Simulation summary

## free pair of neutral nitrogen and krypton atoms, lowest-energy state found, with respect to the isolated atoms
scalar-relativistic PBE0 results
remark: not checked against measurements
interaction energy at a separation of 0.125 Å: 11776.3 eV
interaction energy at a separation of 0.15 Å: 8480.4 eV
interaction energy at a separation of 0.2 Å: 4894.3 eV
interaction energy at a separation of 0.25 Å: 3156.7 eV
interaction energy at a separation of 0.3 Å: 2130.5 eV
interaction energy at a separation of 0.35 Å: 1460.0 eV

## InGaZnO4 (P2/m), Si on Ga's site next to a vacancy of In, Ga and Zn ordered in rows, charge -1, spin 1/2, on the In site with 6 O at a mean 2.19 Å, about C1 symmetry, nucleus: In with 6 O at 2.14 to 2.24 Å, 5.06 Å from the atom with the most spin
PBEsol on HSE06 geometries results
quadrupolar coupling constant C$_{Q}$ of ¹¹⁵In: 154 MHz
N↑ − N↓ in the atom's Voronoi cell: 0.000 electrons

## gas-phase reaction BiCl2(SMe) → BiCl2 + SMe
ωB97M-V//PBE0-D3(BJ) results
remark: not checked against measurements
bond dissociation enthalpy at 298 K: 210.0 kJ/mol
Δ$_{r}$G (298 K, 1 bar): 161 kJ/mol
Δ$_{r}$G (500 K, 1 bar): 126 kJ/mol
Δ$_{r}$G (700 K, 1 bar): 92 kJ/mol

## Si2ON2 (Cmc21), Cl on N's site
HSE results
remark: the host's gap may be too narrow
(2+/0) transition level above the valence band: 2.78 eV
(2+/0) transition level below the conduction band: 3.82 eV
(0/-) acceptor level above the valence band: 4.17 eV
(0/-) acceptor level below the conduction band: 2.42 eV
(-/2-) double acceptor level above the valence band: 4.45 eV
(-/2-) double acceptor level below the conduction band: 2.14 eV

## free pair of neutral cobalt and iodine atoms, lowest state identified, spin-unrestricted SCF
scalar-relativistic MP2 results
remark: unlike r2SCAN's
net unpaired electron count at an internuclear distance of 1.2 Å: 0.00

## a free-standing (101) film of 5 cation layers cut from polar orthorhombic (Pmn21) HfO2, indexed on a 3.4 × 5.1 × 3.8 Å cell, bare, faces named by its polarization as cut
PBEsol on r²SCAN+rVV10 geometries results
remark: not checked against measurements
parent bulk phase energy with the monoclinic (P21/c) bulk set to zero: 115.1 meV per cation

## Nb3Be2 (P4/mbm)
r²SCAN+SOC + Boltzmann transport results
remark: the same calculation in r2SCAN missed its lab check; the mean free path is too short for Boltzmann transport to be reliable
phonon-limited electron mean free path at 295 K along the a axis, calculated as ρλ divided by the phonon-limited resistivity: 2.17 nm
EMFP at 295 K, ∥ c (ρλ product / phonon-limited resistivity): 2.56 nm
a-axis electron mean free path at 295 K (current-weighted average): 2.50 nm
current-weighted electron MFP along c at 295 K: 2.89 nm

## bond scission of adsorbed HCHO that gives CH$_{2}$* and O* on iridium (111)
RPBE//rev-vdW-DF2 results
forward barrier E$_{a}$,fwd, referenced to the adsorbed reactant: 0.98 eV
E$_{TS}$ relative to the gas-phase reactant: 0.71 eV

## the gas-phase reaction NHCl2 → NCl2 + H
a collision-limit estimate on ωB97M(2)//PBE0-D3(BJ) results
remark: not checked against measurements
log10(k∞,max/s⁻¹) at 200 °C: -20.6
log10(k∞,max/s⁻¹) at 300 °C: -14.1
log10(k∞,max/s⁻¹) at 400 °C: -9.5

## Gd-doped tetragonal (P42/nmc) ZrO$_{2}$ with Gd on 6.25% of cation sites and compensating vacancies on 1.56% of O sites, coherent with the (001) plane of the polar phase at +1% biaxial strain, in its own most stable orientation, one SQS supercell (Zr$_{30}$Gd$_{2}$O$_{63}$)
GGA-PBEsol results
remark: the same calculation in r2SCAN+rVV10 missed its lab check; the tetragonal cell is distorted, and is tetragonal only on average; functionals disagree widely
direction-averaged clamped-strain static permittivity: 19.7
static relative permittivity perpendicular to the film plane, strain held fixed, 4-fold axis lying in the plane: 22.0
minimum principal value of the static relative permittivity tensor at fixed strain: 16.0
intermediate principal static dielectric constant at constant strain: 20.7
highest principal component of the static clamped-strain permittivity: 22.3

## gaseous CoOBr2, name: dibromooxocobalt
CCSD(T)//ωB97X-D3(BJ) results
remark: not checked against measurements
IP_vert: 10.93 eV
vertical EA: 3.83 eV
adiabatic electron affinity EA_ad: 4.49 eV

## alpha-quartz silicon dioxide, As diffusing interstitially, path: the lowest for long-range travel along one line, charge -1
GGA-PBEsol results
remark: a rival form or path lies close; depends on the cell's size; not checked against measurements
ΔV$_{m}$ (> 0 if the migration barrier rises under compression): 1.2 Å³
strain derivative of the migration barrier for biaxial strain in the (001) plane (tensile positive): -41 meV/%
min. dE_m/dε over orientations (uniaxial stress ∥ [100], tensile ε > 0): -102 meV/%
largest (most positive) strain coefficient of the migration energy among orientations, under uniaxial tension along [100]: 28 meV/%